Simulation summary

r2SCAN+rVV10 predicts that Al,Ce-codoped polar orthorhombic (Pca2_1) HfO2 with Al on 12.5% and Ce on 6.25% of the cation sites and compensating vacancies on 3.12% of the O sites (unstressed, one Hf26Al4Ce2O62 special quasi-random structure, single-domain, long axis labelled 1, positive 3 along the polarization relative to the fluorite parent phase) (remark: not checked against measurements) has an effective piezoelectric coefficient d33,f of a clamped film along c of -7.31 pm/V. B2GP-PLYP-D3(BJ)//ωB97X-D3(BJ) gives the gas-phase dissociative electron attachment e⁻ + Mo(PhEt) → Mo⁻ + PhEt (PhEt: ethylbenzene) (remark: not checked against measurements) an E_th (thermochemical, 0 K) of 1.07 eV. rev-vdW-DF2 predicts that the dissociation of adsorbed HCl into adsorbed Cl and H on the Si-terminated (112) surface of tetragonal MoSi2 at an initial oxygen coverage of 14.5 atoms/nm² (cell cross-section 1.24 nm^2) (remark: this method missed its lab check on clean surfaces' barriers; the layer has a lower arrangement that the search missed; the surface itself rearranges; the layer rearranges into a higher form than its reference, and a lower one may exist; may include a further rebuilding of the surface) has a TS energy vs. gas-phase reactant of 0.33 eV and an E_TS(covered) − E_TS(clean), both relative to the gas phase of 0.39 eV. PBE0-D3(BJ)//ωB97X-D3(BJ) gives the BCl + H channel of gas-phase BHCl dissociation (remark: not checked against measurements) a bond dissociation energy at 0 K of 2.88 eV. scalar-relativistic MP2 gives a neutral K atom interacting with a neutral Os atom in vacuum (energies in the center-of-mass system, collision at zero impact parameter, lowest state found) (remark: not checked against measurements; lacks spin-orbit coupling, which matters here) a minimum approach distance at an energy of 1 eV of 2.063 Å, a minimum approach distance at an energy of 3 eV of 1.832 Å, a minimum approach distance at an energy of 10 eV of 1.571 Å, a minimum approach distance at an energy of 30 eV of 1.340 Å and a minimum approach distance at an energy of 100 eV of 1.070 Å. r2SCAN+rVV10 gives single Ta atom on free-standing monolayer 1H-WS2 with one S of the top layer substituted by O (adsorption geometry, approach from the underside) (remark: this method missed its lab check) an out-of-plane position relative to the sheet center plane of -3.08 Å. rev-vdW-DF2 predicts that the reaction TaCl5* + AlI3* → AlClI3* + TaCl4* on Al-terminated Al3Ta(110) (remark: this method missed its lab check; the path may rise further; a much lower path may exist; only an estimate, as no saddle converged; further bonds break past the saddle) has a reaction barrier referenced to the separately adsorbed reactants of 1.45 eV. r2SCAN with HSE06 band edges gives a scandium-on-aluminum substitution (Sc_{Al}) in zinc-blende AlAs (F-43m) (chemical potentials referenced to the elemental phases) (remark: not checked against measurements) an E_form (E_F at midgap) of -0.47 eV and a q minimizing the formation energy E_f(q) at E_F = E_g/2 above the VBM of 0.00 e. LAK with a full core hole on r2SCAN geometries gives the O atom (of those within 4 Å) whose 1s level changes most at an O vacancy (charge +2) in a-In–Ga–Zn–O with cation ratio In:Ga:Zn = 10:1:1 (remark: such values missed their lab check; a learned potential made the glass; some sites aren't minima in HSE06; some sites include a lasting rearrangement of the glass) a normalized first moment of the O K-edge absorption spectrum over 528–548 eV (1 eV broadening, calibrated to the measured ZnO peak, 16-site average) of 538.17 eV, a lowest O K-edge XAS centroid among 16 sites (528–548 eV window, 1 eV broadening, aligned to the experimental peak of ZnO) of 537.71 eV, a highest O K-edge XAS centroid among 16 sites (528–548 eV window, 1 eV broadening, aligned to the experimental peak of ZnO) of 538.49 eV, a site-to-site scatter of the normalized first moment of the O K-edge absorption spectrum (1σ, 16 sites) of 0.25 eV, a centre of gravity of the oxygen K-edge absorption spectrum in the range 528–548 eV (broadened by 1 eV, calibrated to the experimental ZnO peak), mean for the 3 sites with 3 In and 1 Zn nearest neighbours of 537.84 eV and an intensity-weighted mean energy of O K-edge absorption in the 528–548 eV range, averaged over the 6 sites where the absorber bonds to 4 In, with spectra broadened by 1 eV and calibrated to the measured peak of ZnO of 538.14 eV. LAK on r2SCAN geometries gives an O atom (bonded to 3 Ga; 3.00 Å from the defect) at an O vacancy holding two H (charge 0; as two H on metals; the missing O was bonded to 1 In and 2 Ga; nearest metals Ga at 2.0 Å, Ga at 2.0 Å, In at 2.4 Å, Zn at 2.9 Å and Zn at 3.0 Å) in amorphous InGaZnO4 (a-InGaZnO4) (remark: such values missed their lab check; a learned potential made the glass) a ¹⁷O quadrupolar coupling constant C_Q of 4.79 MHz. HSE06 on r2SCAN+rVV10 geometries gives La-substituted wurtzite Al0.75Sc0.25N (8.33% cation-site substitution) (σ = 0, Al32Sc12La4N48 SQS (one configuration), homogeneous P reversal, wurtzite → h-BN-like → inverted wurtzite) (remark: not checked against measurements) an energy barrier for polarization reversal of 177.1 meV per formula unit. transition-state theory on r2SCAN+rVV10 predicts that the reaction ethanedithiol → C2H5S2* + H* (by S-H scission, opening one of the surface's Si-O bonds; ethanedithiol = 1,2-ethanedithiol) on methylated amorphous SiO2 (a model of SiOCH), with 2.8 Si-CH3 and 1.4 OH per nm² (1.45 nm² cell, gas at 10 Pa) (remark: this method missed its lab check on sticking probabilities; one patch of a glass that a learned potential made; the product can fall back, so it assumes a further step that takes 1 s; the slab may have a lower form) has a lg(r_net / s⁻¹) per site, competing pathways excluded, T = 150 °C of -10.6, a lg(r_net / s⁻¹) per site, competing pathways excluded, T = 250 °C of -11.1, a lg(r_net / s⁻¹) per site, competing pathways excluded, T = 350 °C of -11.5 and a lg(r_net / s⁻¹) per site, competing pathways excluded, T = 450 °C of -11.7. hybrid DFT (HSE06) predicts that wurtzite GaN alloyed with Ca and Si at 16.7% and 16.7% of the cation sites, respectively (zero stress, one Ga32Ca8Si8N48 special quasirandom structure (SQS)) (remark: not checked against measurements; functionals disagree widely) has a kt² of 0.9 %. ωB97M-V//PBE0-D3(BJ) predicts that gaseous NiCl2(C2H4) has a spin multiplicity of the ground state of 3. DFT (r2SCAN) predicts that an O atom (bonded to 3 Ga; 3.27 Å from the defect) at interstitial H (charge +1; as a hydroxyl; nearest metals Ga at 2.4 Å, Ga at 2.5 Å, Zn at 2.8 Å, Zn at 2.9 Å and Zn at 3.3 Å) in amorphous Ga-Zn oxide (Ga:Zn = 2:1) (remark: such values missed their lab check; a learned potential made the glass; includes a lasting rearrangement of the glass) has a ¹⁷O quadrupolar coupling constant C_Q of 5.09 MHz and an EFG asymmetry parameter η of 0.31. B2GP-PLYP-D3(BJ)//ωB97X-D3(BJ) predicts that the gas-phase electron-impact dissociative ionization e + LaCl2I → LaClI⁺ + Cl + 2e (remark: not checked against measurements) has an E_th (thermochemical, 0 K) of 11.12 eV. DFT (r2SCAN) predicts that an O atom (bonded to 2 In and 1 Zn; 2.68 Å from the defect) at interstitial H (charge +1; as a hydroxyl; nearest metals Zn at 2.2 Å, Zn at 2.5 Å, Zn at 2.5 Å, In at 2.7 Å and Zn at 3.1 Å) in a-In–Ga–Zn–O with cation ratio In:Ga:Zn = 1:1:2 (remark: such values missed their lab check; a learned potential made the glass) has a ¹⁷O quadrupolar coupling constant C_Q of 4.85 MHz and an EFG asymmetry parameter η of 0.45. PBEsol on r2SCAN+rVV10 geometries predicts that a shorted capacitor of wurtzite Al0.67Sc0.33N (0001) between Mo(110) electrodes (8 cation planes thick, ordered alloy with zigzag chains of the rarer cation, bcc Mo strained to fit the film, abrupt single-domain model, with 2/3 N added for each outermost cation at its top interface, polarized away from the top interface) (remark: not checked against measurements; an electrode reconstructed) has an electron barrier shift ΔΦ_e at the upper interface (nonstoichiometric minus stoichiometric) of 0.64 eV. RPBE//rev-vdW-DF2 gives BH2Cl adsorbed on Rh(111) (remark: the same calculation in rev-vdW-DF2 missed its lab check on binding energies; some starts fell apart, so it may be short-lived) a G_ads (harmonic), 10 Pa, 200 °C of -0.27 eV, a G_ads (harmonic), 10 Pa, 300 °C of -0.02 eV and a G_ads (harmonic), 10 Pa, 400 °C of 0.23 eV. HSE06 on r2SCAN+rVV10 geometries gives tetragonal P42/nmc ZrO2 with Ba substituting 3.12% of the cation sites and charge-compensating vacancies on 1.56% of the O sites (film constrained in plane to the (111) net of the polar phase, biaxially strained by +1%, own lowest-energy orientation, alloy modeled by one Zr31BaO63 SQS) (remark: not checked against measurements; the tetragonal cell is distorted, and is tetragonal only on average) an E_HOMO − E_HOMO(polar Pca2_1 film), anion-aligned of 0.18 eV and a conduction-band-minimum shift from the polar Pca21 film's value, anion-aligned of 0.11 eV. DFT-PBEsol predicts that TiO2:Al,H (rutile, 1 Al_Ti + 1 H_i in 8 f.u.) (energetically preferred among sampled configurations, (110) thin film coherent with SnO2, P1 structure, axes a ≤ b of the rutile parent cell) (remark: not checked against measurements) has an a of 4.551 Å, a b lattice parameter of 4.616 Å, a unit cell parameter c of 3.211 Å, a volume per formula unit of 33.65 Å^3 and a greatest deviation of any interaxial angle from 90° of 3.9 deg. r2SCAN-D4//ωB97X-D3(BJ) predicts that the gas-phase dissociative ionization e⁻ + GaH3(SMe2) → GaH2(SMe2) + H⁺ + 2 e⁻ (remark: not checked against measurements) has an E_th (thermochemical, 0 K) of 16.98 eV. r2SCAN-D4//PBE0-D3(BJ) gives the gas-phase reaction SiMe(NMe2)3 → SiMe(NMe2)2 + NMe2 (remark: not checked against measurements) a BDE at 298 K of 369.1 kJ mol⁻¹. DFT (r2SCAN) predicts that an O atom (bonded to 3 In and 1 Ga; 2.44 Å from the defect) at interstitial H (charge -1; as H on metal; nearest metals Ga at 1.7 Å, In at 1.9 Å, Zn at 2.2 Å, Ga at 3.0 Å and In at 3.4 Å) in amorphous In-Ga-Zn oxide (In:Ga:Zn = 3:1:2) (remark: not checked against measurements; a learned potential made the glass; the structure isn't a minimum in HSE06; usually not the lowest form at this charge; without the cell's charged background, about 0.2 eV higher per unit of positive charge; with the core hole its sign may differ) has an initial-state O 1s binding energy relative to the average for oxygen in the defect-free film of 0.26 eV and a defect-induced initial-state shift in the O 1s binding energy of the same atom of -0.04 eV.